Q: What does r²SCAN+rVV10 give for La5In2Se2 (Cmce)?
A: The states at the Fermi level is 0.84 per eV per atom.